Calculated properties

Sc4BSeS2 [I-4m2] | r²SCAN | mean Bader charge (Sc): 1.65 e | mean Bader charge (B): -2.12 e | mean Bader charge (Se): -1.46 e | mean Bader charge (S): -1.51 e